Calculated properties

Rh_6 on clean monoclinic HfO2(-111) (most favorable adsorption geometry found, cluster unreacted with the surface) was studied in DFT-PBEsol (remark: the same calculation in r2SCAN+rVV10 missed its lab check; rests on an intact structure that is metastable against reacting with the surface), where its binding energy per atom against isolated adatoms (positive if bound) equals 1.45 eV and its energy to detach one atom as an isolated adatom equals 1.70 eV. An O atom (of a hydroxyl; neighbours In at 2.20 Å (which has 4 O), In at 2.50 Å (6 O), In at 2.52 Å (6 O); H at 0.993 Å; 0.99 Å from the defect) at interstitial H (charge -1; as a hydroxyl; nearest metals In at 2.3 Å, In at 2.6 Å, In at 2.7 Å, In at 2.8 Å and In at 3.0 Å) in amorphous-phase In2O3 was studied in DFT (r2SCAN) (remark: such values missed their lab check; a learned potential made the glass; it may ionize in a larger cell; metals trap two of the electrons, and in HSE06 such forms are almost never as stable as charge +1; includes a lasting rearrangement of the glass; the sign means little, as η is near 1), where its quadrupole coupling C_Q of ¹⁷O equals 4.52 MHz and its field-gradient asymmetry η equals 0.75. Zn at an interstitial site in elemental silicon (Si) (charge +1, spin 1/2, about Td symmetry, nucleus: Si with 4 Si at 2.35 to 2.36 Å, 4.83 Å from the atom with the most spin, mean of 4 alike) was studied in PBEsol on HSE06 geometries (remark: probably depends on the cell's size; the isotropic part lacks core polarization), where its isotropic ²⁹Si hyperfine coupling a equals -58.3 MHz and its axial ²⁹Si hyperfine coupling b (A∥ = a + 2b) equals -4.24 MHz. Within r2SCAN+rVV10, SiH2(NHtBu)2 adsorbed on bare C54-TiSi2(001) (coverage 0.64 per nm², reacted: split into SiC8H21N2 (on Si and Ti) and H (on Si), 1 Si-H bond opened) (remark: not checked against measurements; the thin slab distorts; the surface is metastable, as it has a lower form; other products may be lower) is found to have a reactive adsorption energy from the gas (negative if exothermic) of -2.14 eV. Within r2SCAN with a full core hole, an O atom (neighbours Ga at 1.86 Å (which has 3 O), Zn at 1.87 Å (4 O), In at 2.06 Å (6 O); 2.84 Å from the defect) at an O vacancy (charge 0; the missing O was bonded to 1 In, 1 Ga and 1 Zn; nearest metals Ga at 1.4 Å, Zn at 1.8 Å, In at 2.2 Å, Zn at 3.0 Å and In at 3.5 Å) in a-InGaZnO4 at a low density of 5.24 g/cm³ (remark: such values missed their lab check; a learned potential made the glass) is found to have a shift of the onset of the O K-edge absorption (relative to the same atom without the defect) of -0.41 eV and a shift of the centroid of the O K-edge absorption (relative to the same atom without the defect) of 0.00 eV. a pair of neutral P and Sr atoms in vacuum (energies in the center-of-mass system, collision at zero impact parameter, lowest state found) was studied in scalar-relativistic ωB97M-V (remark: not checked against measurements), where its distance of closest approach (at 1000 eV) equals 0.523 Å and its distance of closest approach (at 3000 eV) equals 0.3459 Å. an As dangling bond (backed by one As, one Ga and one In) with added OH near the interface of Al2O3 on As-terminated In0.5Ga0.5As(001) (0.9 Å into the In0.5Ga0.5As from interface 1, the upper As-terminated (001) face of In0.5Ga0.5As against Al2O3) was studied in HISS (remark: one site in one model; shallow levels aren't counted; a lower structure may be missing; the passivant doesn't stay bonded at the defect; the defect moves or rebonds away from this site), where its stable charge with the Fermi level at the VBM of In0.5Ga0.5As equals -1 e and its stable charge with the Fermi level at the CBM of In0.5Ga0.5As equals -2 e. Within PBE0-D3(BJ)/SMD//B3LYP-D4, Ge-Ge scission by HF2⁻(aq) (Ge model cluster: Ge(GeH3)(OH)2-GeH3) (explicit solvation by 3 further H2O, 1 mol dm⁻³ etchant, direct mechanism involving no adduct, as an alternative to the lowest route found) (remark: this method missed its lab check; ωB97M-V's barriers for Ge and SiGe are far above those from measured etch rates) is found to have a Gibbs energy barrier at 25 °C (largest rise from the reactants or any minimum reached first) of 141.8 kJ/mol. Within PBEsol + Landauer transport, hydrogen at the Σ17 (530) symmetric grain boundary with tilt axis [001] in body-centred cubic molybdenum (interstitial solute, areal density 3.46 nm⁻²) (remark: the same calculation in r2SCAN missed its lab check on pure metals' clean boundaries; the solute changed the boundary's structure; may not be converged) is found to have a specific resistance added to the clean boundary's of -0.014 fΩ m², a specific resistance of 0.797 fΩ m², a mean electron reflection probability of 49.6 % and a Landauer conductance per area of 0.6229 ×10¹⁵ S/m². Within ωB97M-V//ωB97X-D3(BJ), dissociative electron ionisation of an isolated MoSCl molecule giving neutral MoS, Cl⁺ and 2 outgoing electrons (remark: not checked against measurements) is found to have a thermochemical threshold energy at 0 K of 17.44 eV. Within hybrid DFT (HSE06), W at an interstitial site in B3 aluminium phosphide (remark: a lower state may be missing; this method missed its lab check on levels) is found to have an emission width at 300 K (hole capture at charge 0) of 0.26 eV. the gas-phase dissociative electron attachment e⁻ + CrOF → CrO⁻ + F was studied in ωB97M-V//ωB97X-D3(BJ) (remark: not checked against measurements; a ground state's spin is unsure), where its thermochemical threshold energy at 0 K equals 4.43 eV.